According to r²SCAN, the (11-20) surface plane of rhombohedral RuNi2Cu2 (R-3m) (7.7 Å film) has a work function Φ of 4.45 eV.
At the DFT-LDA level, the (110) surface plane of tetragonal Y5IrZn4 (P4/mmm) (7.4 Å film) shows a work function Φ of 3.10 eV.
According to MS-PBEl, the (110) surface plane of tetragonal Mg8Bi (I4/mmm) (13.7 Å film) has a work function Φ of 3.71 eV.
At the mBEEF level, the (110) surface plane of tetragonal TiW4 (I4/m) (10.0 Å film) shows a work function Φ of 4.09 eV.
According to GGA-PBEsol, the (101) surface plane of tetragonal Ta4CoSi (P4/mcc) (5.8 Å film) has a work function Φ of 4.26 eV.
At the GGA-PBEsol level, the (001) surface plane of tetragonal ScMn4P2 (P42/mnm) (9.1 Å film) (remark: doubtful) shows a work function Φ of 4.44 eV.
According to GGA-PBEsol, a neutral H vacancy in a sheet of H2Cd2O3 (28-atom cell) (remark: doubtful) has a work function Φ of 4.55 eV.
At the GGA-PBEsol level, the (100) surface plane of monoclinic Pt3Pd7 (C2/m) (13.7 Å film) shows a work function Φ of 5.10 eV.
At the DFT-LDA level, the (001) surface of NiAu (P4/nmm) (6.9 Å film) shows a work function Φ of 5.42 eV.
At the r²SCAN level, the (10-10) surface plane of hexagonal Hf2ZrMo3N6 (P-62m) (4.4 Å film) shows a work function Φ of 3.97 eV.
At the HSEsol level, the (10-10) surface of Hf2Si (P-62m) (18.8 Å film) shows a work function Φ of 3.90 eV.
At the SOGGA level, a film, in (110) orientation, of MgZrZn2 (about 12 Å thick) shows a work function Φ of 4.32 eV.
At the GGA-PBEsol level, the (100) surface plane of tetragonal AgCuSb (I4/mmm) (8.3 Å film) shows a work function Φ of 4.43 eV.
At the GGA-PBEsol level, the (100) surface plane of orthorhombic ordered Si1.5Ge0.5C (Pmn21) (4.7 Å film) shows a work function Φ of 4.84 eV.
According to r2SCAN+D3(BJ)-ATM, the (10-10) surface plane of hexagonal MgScGa (P-62m) (12.0 Å film) has a work function Φ of 3.51 eV.
According to GGA-PBEsol, the (100) surface plane of tetragonal HfNb4N5 (I4/m) (7.0 Å film) has a work function Φ of 3.36 eV.
According to r²SCAN, the (11-20) surface plane of rhombohedral ScZr2Rh4Zn (R-3m) (6.7 Å film) has a work function Φ of 4.16 eV.
According to MGGAC, the (100) surface of Ti4MoIr3 (I4/mmm) (10.9 Å film) has a work function Φ of 4.73 eV.
According to GGA-PBEsol, a (010) film of Sr2Ag2Ge (about 12 Å thick (on the ordered crystal's own axes), with Au for the outermost Ag) has a work function Φ of 3.01 eV.
At the SG4 level, the (001) surface plane of monoclinic MgIrO4 (P21/c) (7.5 Å film) shows a work function Φ of 5.55 eV.
According to GGA-PBEsol, the (001) surface of BaPd4B (Pnma) (17.9 Å film) has a work function Φ of 3.04 eV.
At the GGA-PBEsol level, the (101) surface plane of tetragonal Ti4VFe5 (P4/mmm) (11.4 Å film) shows a work function Φ of 3.87 eV.
According to GGA-PBEsol, a film, in (100) orientation, of Y2GaSi2 (about 8 Å thick (on the ordered crystal's own axes), with Lu for the outermost Y) has a work function Φ of 3.93 eV.
At the HSE level, the (100) surface plane of tetragonal NbNiSi (P4/nmm) (3.5 Å film) shows a work function Φ of 4.21 eV.
According to r2SCAN+SOC, the (110) surface plane of cubic V3W (Fm-3m) (8.5 Å film) has a work function Φ of 4.84 eV.
At the r²SCAN level, the (0001) surface plane of rhombohedral Fe5Co2 (R-3m) (11.3 Å film) shows a work function Φ of 3.65 eV.
At the BEEF-vdW level, the (110) surface plane of tetragonal Mg5Pd4Sn (P4/mmm) (4.4 Å film) shows a work function Φ of 4.09 eV.
According to r²SCAN, a film, in (10-10) orientation, of K2AlF6 (about 10 Å thick (on the ordered crystal's own axes)) has a work function Φ of 7.79 eV.
At the vdW-DF-cx level, the (110) surface plane of monoclinic AgZn4 (C2/m) (10.5 Å film) shows a work function Φ of 4.40 eV.
At the HSE level, the (110) surface plane of monoclinic TiPt2CuAl2 (P2/m) (3.8 Å film) shows a work function Φ of 4.22 eV.
According to GGA-PBEsol, the (001) surface plane of cubic BaNiSb (P213) (13.6 Å film) has a work function Φ of 3.22 eV.
At the HSE level, the (110) surface plane of tetragonal RhSn4 (I41/acd) (6.6 Å film) shows a work function Φ of 4.40 eV.